DFT results

HSE06@PBE run on Li5AgCl6 [C2/m] finished: theoretical band gap = 5.37 eV
Stillinger-Weber (force field) run on Cd7HgSe6Te2 [Amm2] (remark: without LO-TO splitting) finished: highest phonon wavenumber at q = 0 (without LO–TO splitting) = 249 cm⁻¹
PBE0 run on Hg2Zn2S3Se [P3m1] finished: theoretical band gap = 1.16 eV
PBEsol run on PbB2GeO6 [R-3] finished: enthalpy of formation = -2.02 eV per atom
PBE run on TaNbN [Cm], +1.6% uniaxial deformation along [100] finished: mean density of states in a window of roughly ±0.2 eV centred on EF = 0.379 states/eV per atom, E(ε) − E(0) = 3.395 meV/atom, uniaxial stress (+ tensile, − compressive) = 5.261 GPa
PBE run on Ti2CuAl [Cmmm], +3.6% uniaxial deformation along [100] finished: volume per atom = 15.5 Å^3/atom
PBE run on MoZr2VN4 [P4mm] finished: net magnetization = 0.12 μB per atom
MACE-MPA-0 (machine-learned potential) run on Sn5Si3 [P-43m] finished: enthalpy of formation = 0.14 eV per atom
PBE run on AlYSc2O6 [P4/mmm] finished: enthalpy of formation = -2.39 eV per atom
PET-OMat-S (machine-learned potential) run on hafnium(IV) oxide [P4_2/nmc], under biaxial strain of -1% in the (001) plane finished: E(ε) − E(0) = 4.052 meV/atom, average in-plane stress (tensile positive) = -5.846 GPa
HSE06@PBE run on Cd2SSe [P3m1], -0.5% biaxial strain in the (0001) plane finished: theoretical band gap = 1.44 eV
revTPSS run on Ag3Co [Imm2], fixed Ru3Co cell finished: net magnetization = 0.36 μB per atom
LDA run on orthorhombic tungsten diphosphide finished: mean density of states in a window of roughly ±0.2 eV centred on EF = 0.177 states/eV per atom
Stillinger-Weber (force field) run on HgZnSe2 [P3m1] finished: C44 = 18.30 GPa, νH = 0.328, longitudinal sound velocity vl (polycrystalline) = 3.595 km/s, speed of sound (shear waves, polycrystal) = 1.819 km/s, Debye characteristic temperature from elastic data = 206.8 K
PET-OMat-S (machine-learned potential) run on Zr2SeTe3 [P-3m1], P-3m1 order with 5% unlike pairs (remark: doubtful: it includes the strain energy of another functional's geometry) finished: enthalpy of formation = -0.88 eV per atom
r2SCAN run on LaScAl2O6 [I-42m] finished: enthalpy of formation = -3.48 eV per atom